First-principles data

Within r²SCAN, α-P3N5 (C2/c) is found to have a shortest P–N distance of 1.55 Å.
Tin interstitial migration in gallium mononitride (wurtzite, q=+2) was studied in HSE06 (remark: this method missed its lab check), where its migration barrier in the (0 0 1) plane equals 1.35 eV.